Simulation summary

r²SCAN+rVV10 gives IrCu₂Al (space group F-43m, cubic) a density of states within about 0.2 eV of the Fermi level of 0.338 states/eV per atom and a mean Fermi velocity of 7.532 10⁵ m/s.